Calculated properties

columbite FeNb2O6
functional: r²SCAN+U
shortest Nb–O bond length: 1.80 angstrom
shortest Fe–O bond length: 2.11 angstrom

NiAs-type ScTe [P6_3/mmc, #194]
functional: r²SCAN+rVV10
shortest Sc–Te bond length: 2.94 angstrom

ZnBrCl [Pmm2, #25]
functional: r²SCAN+rVV10
shortest Zn–Cl bond length: 2.29 angstrom
shortest Zn–Br bond length: 2.41 angstrom

Bi2RhSe4Br [C2/m, #12]
functional: r²SCAN+rVV10
shortest Rh–Se bond length: 2.53 angstrom
shortest Bi–Se bond length: 2.77 angstrom
shortest Bi–Br bond length: 3.19 angstrom

Ba4AgAu [C2/c, #15]
functional: r²SCAN+rVV10
shortest Ba–Au bond length: 3.23 angstrom
shortest Ba–Ag bond length: 3.28 angstrom

BaNb2V2O11 [R-3m]
functional: DFT-r2SCAN
shortest V–O bond length: 1.64 angstrom
shortest Nb–O bond length: 1.90 angstrom
shortest Ba–O bond length: 2.82 angstrom

CsPbBiS3 [P2_1/m, #11]
functional: r²SCAN+rVV10
shortest Pb–S bond length: 2.69 angstrom
shortest Bi–S bond length: 2.78 angstrom
shortest Cs–S bond length: 3.41 angstrom

Zr3C2O [C2/m]
functional: DFT-r2SCAN
shortest Zr–C bond length: 2.28 angstrom
shortest Zr–O bond length: 2.38 angstrom

Pb4BiO4(PO4) [P-1]
functional: r²SCAN+rVV10
shortest P–O bond length: 1.54 angstrom
shortest Bi–O bond length: 2.07 angstrom
shortest Pb–O bond length: 2.20 angstrom

Cu2As [P4/nmm, #129]
functional: DFT-r2SCAN
shortest Cu–As bond length: 2.42 angstrom

Sc2O2S [P6_3/mmc, #194]
functional: DFT-r2SCAN
shortest Sc–O bond length: 2.10 angstrom
shortest Sc–S bond length: 2.72 angstrom

α-NiMoO4
functional: r²SCAN+U
shortest Mo–O bond length: 1.72 angstrom
shortest Ni–O bond length: 1.99 angstrom

Zr5Pd9P7 [Amm2, #38]
functional: DFT-r2SCAN
shortest Pd–P bond length: 2.40 angstrom
shortest Zr–P bond length: 2.60 angstrom

high-temperature tetragonal La2NiO4
functional: r²SCAN+U
shortest Ni–O bond length: 1.94 angstrom
shortest La–O bond length: 2.33 angstrom

ordered MgSiAs1.5P0.5 [C2, #5]
functional: DFT-r2SCAN
shortest Si–P bond length: 2.26 angstrom
shortest Si–As bond length: 2.35 angstrom
shortest Mg–P bond length: 2.55 angstrom

YTe3 [Cmcm]
functional: r²SCAN+rVV10
smallest tellurium–tellurium separation d_min: 3.05 angstrom
shortest Y–Te bond length: 3.19 angstrom